1. orthorhombic SrB<sub>4</sub>O<sub>7</sub> [Pmn2<sub>1</sub>]: AFQMC on the volume (against r2SCAN) volume correction ΔV/V from AFQMC -0.7 %